According to DFT (r2SCAN), SrB₂C₂ (I4/mcm, no. 140) has an elastic Debye temperature θ_D of 741.0 K.

At the PBEsol+D3(BJ) level, BiRb₂CsF₆ (R3, no. 146) shows a theoretical E_g of 4.80 eV.

According to DFT (r2SCAN), Mo₄Ti₄C₃N (I4mm, no. 107) has a lowest q = 0 optical phonon frequency ν_opt (minus sign if imaginary) of 142.5 cm⁻¹.

At the DFT (r2SCAN) level, AlCsS₂ (Ama2, no. 40) (remark: doubtful) shows an orientationally averaged effective hole mass (harmonic average) of 3.342 m0.

According to DFT (PBEsol), LaAuIn5 (P4/mmm) has a bulk modulus B_0 of 65 GPa.

According to SCAN, beta-Sn (+0.5% axial strain in the [001] direction) has an electronic density of states near the Fermi level (within about 0.2 eV) of 0.452 states/eV per atom, a Fermi-surface average of v_F of 13.26 10⁵ m/s, a strain energy of 0.175 meV per atom and a longitudinal stress in uniaxial tension (+) or compression (−) of 0.360 GPa.

According to TASK, RhFe₃ (Pm-3m, no. 221) (remark: not the ground state) has a theoretical E_g of 0.00 eV.

According to PET-MAD-S 1.6 (machine-learned potential), InAg₃ (P6₃/mmc, no. 194) has a formation energy of -0.05 eV/atom.

At the PET-OMAD-S (machine-learned potential) level, NiHfP (P-6m2, no. 187) ((0001) in-plane biaxial strain of +2.4%, no out-of-plane cell relaxation) (remark: without LO-TO splitting) shows a highest optical phonon frequency at Γ of 394 cm⁻¹.

According to WC, V₂Ta₄C₃ (P3m1, no. 156) has a theoretical E_g of 0.00 eV.

At the r2SCAN+rVV10 level, NiSe₂ (P-3m1, no. 164) shows a lowest q = 0 optical phonon frequency ν_opt (minus sign if imaginary) of 137.4 cm⁻¹.

According to DFT (PBEsol), Li₆OTe₂ (P-3m1, no. 164) has an ε_s of 16.1.